Compound, Symmetry, Case, Functional, Remark, Result
MgY2NiAu, Cmmm, -, optB86b-vdW, -, density of states within about 0.2 eV of the Fermi energy 0.748 states/eV per atom
TaNi3, I4/mmm, lattice fixed to that of TaPd3, revTPSS, -, density of states within about 0.2 eV of the Fermi energy 0.515 states/eV per atom; average band velocity magnitude at E_F 3.517 10⁵ m/s; largest atomic spin magnetic moment 0.000 μ_B
Mn2FeCo, Pmm2, "+2% strain along [001], no Poisson relaxation", r²SCAN, doubtful, density of states within about 0.2 eV of the Fermi energy 1.115 states/eV per atom; average band velocity magnitude at E_F 2.774 10⁵ m/s
ordered Si2.5Ge0.5C2, Imm2, -1% strain applied along the [010] axis, rev-vdW-DF2, -, density of states within about 0.2 eV of the Fermi energy 0.072 states/eV per atom
TaMo, Cmmm, -, GGA-PBE, -, density of states within about 0.2 eV of the Fermi energy 0.727 states/eV per atom; average band velocity magnitude at E_F 6.447 10⁵ m/s
LaYTi2O6, P4/mmm, lattice fixed to that of LaYSc2O6, GGA-PBEsol, -, density of states within about 0.2 eV of the Fermi energy 0.460 states/eV per atom
RuFe6, C2/m, -, GGA-PBEsol, -, density of states within about 0.2 eV of the Fermi energy 0.992 states/eV per atom; spin polarization P close to the Fermi level 24.55 %; largest atomic spin magnetic moment 2.300 μ_B
MoRu4, P-6m2, +2% equibiaxial strain in (0001), r²SCAN+rVV10, -, density of states within about 0.2 eV of the Fermi energy 0.915 states/eV per atom
Zr3N2, R-3c, "(10-10) in-plane biaxial strain of -1.5%, no out-of-plane cell relaxation", GGA-PBE, -, density of states within about 0.2 eV of the Fermi energy 0.403 states/eV per atom
LaZn2, Imma, -0.8% equibiaxial strain in (001), r²SCAN, -, density of states within about 0.2 eV of the Fermi energy 0.828 states/eV per atom; elastic strain energy 0.836 meV/atom; average in-plane stress (tensile positive) -0.591 GPa
CdIn2GeO6, P-6m2, -, GGA-PBE, -, density of states within about 0.2 eV of the Fermi energy 0.087 states/eV per atom
In4AlN3P2, R3m, -, revPBE, -, density of states within about 0.2 eV of the Fermi energy 0.078 states/eV per atom